Calculated properties

Formula & Symmetry & System & Theory & Result \\
\hline
Sn$_4$Ge$_3$C & P$\bar{4}$3m & +1.2% uniaxial strain along [111] & PBEsol & lattice constant a 5.851 Å; density 5.843 g/cm³; mean distance to the nearest neighbour 2.414 Å; shortest distance from Sn to its first shell of neighbours 2.288 Å; longest distance from Sn to its first shell of neighbours 2.298 Å; mean transverse strain -0.281 % \\
Ru$_2$CoNiSi$_8$ & Cm & -2% uniaxial strain along [010] & PBEsol & lattice constant a 12.50 Å; lattice constant b 3.688 Å; lattice constant c 7.056 Å; density 5.578 g/cm³; mean distance to the nearest neighbour 2.310 Å; shortest distance from Si to its first shell of neighbours 2.257 Å \\